{"compound": "HfTi5Ni4Zn2 intermetallic", "space_group": "No. 139", "method": "PET-OMat-S (machine-learned potential)", "remark": "doubtful: the cell and its end members may not have kept one structure", "mixing energy relative to Ti3Ni2Zn and Hf3Ni2Zn in the P4/mmm structure [meV per atom]": -4.368}